We ran DFT-PBEsol on NdCdMg2 in Fm-3m and found that its density of states within about 0.4 eV of the Fermi level is 1.838 states/eV per atom, its spin polarisation near the Fermi level is 79.15 %, its largest spin moment on one atom is 3.419 μB and its energy of mixing from Mg3Nd and Cd3Nd in the Fm-3m structure is 2.225 meV/atom.
When MnAl in P4/mmm is calculated with BEEF-vdW, the lowest optical phonon at the zone centre (negative if imaginary) is 327.2 cm⁻¹.
We ran DFT (r2SCAN) on beta-Ca3N2 and found that its formation energy is -0.9 eV/atom. When Ca3N2 (Ia-3) is measured, the formation enthalpy is -431 kJ/mol, or -0.893 eV/atom (298 K).
We ran HSEsol on GaRh2Mg in Fm-3m and found that its computed band gap is 0.0 eV.
We ran r²SCAN+SOC on SnPdAu in Imm2 and found that its computed band gap is 0.0 eV.
When Ag2NaKC4N4 in P2/m is calculated with hybrid DFT (HSE06), the volume is 22 Å³/atom.
When Cd2Si2P3Sb in C2 (in the unit cell of Cd2Si2P3As) is calculated with r²SCAN+D3(BJ)-ATM (remark: doubtful), the mean electronic relative permittivity is 10.82 and the long-wavelength refractive index (mean over directions) is 3.289.
We ran SevenNet-l3i5 (machine-learned potential) on ordered Zr3Sn0.5Si0.5 in Pm-3 and found that its formation energy is -0.4 eV/atom.
We ran DFT-PBEsol on CuCaP in P6_3/mmc and found that its density of states within about 0.2 eV of the Fermi level is 0.152 states/eV per atom, its shear modulus (Hill average) is 55.20 GPa, its Young's modulus (Hill average) is 134.9 GPa, its elastic constant C11 is 198.3 GPa, its elastic constant C12 is 50.81 GPa and its elastic constant C13 is 42.57 GPa.
When CsFrAt2 in P4/mmm ((001) plane strained biaxially by -0.8%) is calculated with DFT (r2SCAN), the computed band gap is 3.3 eV.
When ScTlGeCl6 in P312 is calculated with DFT-PBEsol, the elastic Debye temperature is 146.1 K.
We ran rev-vdW-DF2 on Hf3Te2 in I4/mmm (+4.5% [100] uniaxial strain) and found that its density of states within about 0.2 eV of the Fermi level is 0.537 states/eV per atom, its energy relative to the unstrained cell is 15.07 meV/atom and its uniaxial stress, positive in tension is 4.419 GPa.
When AuCs4I2Cl in P2/m is calculated with DFT (r2SCAN), the highest zone-centre vibration of the computed cell is 95.38 cm⁻¹.
When TaAs in I41md (+1% uniaxial strain along [001]) is calculated with SevenNet-0+D3(BJ) (machine-learned potential), the energy relative to the unstrained cell is 0.624 meV/atom and the uniaxial stress, positive in tension is 1.148 GPa.
We ran hybrid DFT (HSE06) on Sn2MoHfS8 in C2/m (+1.5% biaxial (010) strain at constant perpendicular cell length) and found that its computed band gap is 0.0 eV.
We ran HSE06+BSE on BaAl2S4 in Ama2 and found that its binding energy of the lowest direct exciton is 0.676 eV and its refractive index at 589 nm with excitons is 2.279.
When SnTaCu in P6_3/mmc is calculated with DFT-PBEsol, the volume is 17 Å³/atom.
We ran PET-OMat-S+D3(BJ) (machine-learned potential) on Cu2CdSiSe4 in I-42m (remark: without LO-TO splitting) and found that its highest zone-center phonon is 411 cm-1.
We ran hybrid DFT (HSE06) on NbCsO3 in R3m (remark: doubtful) and found that its hole mass (harmonic mean over directions) is 2.771 m_e.
When NaGaTe2 in P-4m2 is calculated with DFT (r2SCAN), the formation energy is -0.7 eV/atom.
We ran rVV10 on MoSSe in P2_1/m (in the unit cell of ZrSSe) and found that its lowest optical phonon at the zone centre (negative if imaginary) is 70.84 cm⁻¹.
We ran hybrid DFT (HSE06) on ZnMgSr in P4/nmm and found that its computed band gap is 0.0 eV.
When Sn2MnTiO8 in Immm is calculated with PET-OMat-S (machine-learned potential), the bulk modulus is 177 GPa.
When CuMoFr2I6 in Fm-3m (at 1 GPa) is calculated with WC (remark: not the ground state), the largest spin moment on one atom is 2.294 μB.